First-principles data

DFT (r2SCAN) gives Si: silicon with 1 C, 1 N and 2 H added, and 1 Si removed, in charge state −1, structure 18ffca an energy difference ΔE with respect to the starting configuration of -0.66 eV.